DFT-PBEsol predicts that a neutral Te vacancy in a sheet of GaTe (36-atom cell, Te-rich) has a formation energy of 2.45 eV. DFT-PBEsol predicts that Pt$_{Fe}$[0] in Ni$_{4}$PtCo$_{2}$Fe (No. 115) (32-site supercell, all Δμ = 0 relative to the elemental phases) has a formation energy of 0.00 eV. DFT-PBE gives Va$_{Ag}$[0] (8-fold site) in Ag$_{3}$LiO$_{2}$ (No. 72) (24-site supercell, all Δμ = 0 relative to the elemental phases) a formation energy of 0.70 eV. DFT (LDA) predicts that In$_{Al}$[0] (next to 2 As, 2 P and 2 Sb) in InAl$_{3}$PAs$_{2}$Sb (No. 38) (32-site supercell, all Δμ = 0 relative to the elemental phases) (remark: doubtful: it includes the strain energy of another functional's geometry) has a formation energy of 0.66 eV. DFT-PBEsol predicts that Cu$_{i}$[0] in Si (No. 166) (-2% biaxial (111) strain, 32-atom supercell, elemental reference states) has a formation energy of 1.30 eV. PBEsol+D3 gives a neutral Al-on-Ga antisite in Na2GaAlO4 (Pc) (32-atom cell, from the pure elements) (remark: doubtful: it includes the strain energy of another functional's geometry) a formation energy of -2.74 eV. r2SCAN+rVV10 predicts that a neutral Cs interstitial in CsBi (P21/c) (32-atom cell, Cs-rich) (remark: doubtful: it includes the strain energy of another functional's geometry) has a formation energy of 0.13 eV. DFT-r2SCAN predicts that Va$_{P}$[0] (site 1 of 2) in Al$_{3}$P$_{2}$As (No. 156) (24-site supercell, all Δμ = 0 relative to the elemental phases) has a formation energy of 4.51 eV. PET-OMat-S (machine-learned potential) gives a neutral Br vacancy in GeBrI (P3m1) (27-atom cell, from the pure elements) (remark: doubtful: it includes the strain energy of another functional's geometry) a formation energy of 2.39 eV. PBE+D3 gives a neutral Ga vacancy in a sheet of GaSe (36-atom cell, Se-rich) (remark: doubtful: it includes the strain energy of another functional's geometry) a formation energy of 1.67 eV. revPBE predicts that a neutral Mo-on-Ti antisite in ordered TiW0.5Mo0.5Al6 (I4/mmm) (32-atom supercell, elemental reference states) (remark: doubtful: it includes the strain energy of another functional's geometry) has a formation energy of 0.37 eV. MACE-MPA-0 (machine-learned potential) gives a neutral W vacancy in WFe2B3 (Amm2) (36-atom cell, from the pure elements) a formation energy of 2.03 eV. MACE-MPA-0 (machine-learned potential) predicts that a neutral Se vacancy in Mn2SSe (R-3m) (28-atom cell, from the pure elements) has a formation energy of 2.54 eV. DFT-PBEsol predicts that O$_{i}$[0] in B1 MgS (32-atom simulation cell, Mg-rich chemical potentials) has a formation energy of -0.87 eV. DFT-PBE gives Va$_{V}$[0] in NiVSi (No. 216) (24-site supercell, all Δμ = 0 relative to the elemental phases) a formation energy of 0.28 eV. DFT-PBE predicts that a neutral Al interstitial in Al3BN4 (P-42m) (under +2.4% of biaxial strain in the (001) plane, 32-atom cell, from the pure elements) (remark: doubtful: it includes the strain energy of another functional's geometry) has a formation energy of 5.11 eV.